Computed values

Q: What does PBE give for Sc2TaNbO8 (space group P2) ((1+1) SL)?
A: The electron band mass is 1.95 mₑ.

Task: estimate the PBEsol result for SrCaFe2O4 (space group P4/mmm) (1 + 1 superlattice).
Answer: formation energy per atom -2.07 eV per atom